Calculated properties

PBEsol gives hexagonal LaAuSi (P6$_3$/mmc) a bulk modulus K of 97 GPa.
r2SCAN predicts that orthorhombic ZrAu$_3$ (100) (Pmmn) (film thickness 7.2 Å) has a mean NN distance of 2.843 Å, a slab thickness d between the centres of the outermost atoms of 5.002 Å and a shortest nearest-neighbor distance of 2.772 Å.
LDA predicts that tetragonal NaAlSe$_2$ (I-42d) has a directionally averaged hole effective mass (harmonic mean) of 0.521 mₑ, an elastic stiffness coefficient c$_{11}$ of 77.19 GPa, an elastic stiffness coefficient c$_{12}$ of 29.16 GPa, an elastic stiffness coefficient c$_{13}$ of 29.33 GPa, an elastic stiffness coefficient c$_{33}$ of 25.82 GPa and an elastic stiffness coefficient c$_{44}$ of 17.66 GPa.
B3LYP predicts that monoclinic CuInGeO$_4$ (Cc) has a calculated largest gap near E$_F$ of 1.536 eV and a calculated electronic gap between occupied and empty levels of 1.536 eV.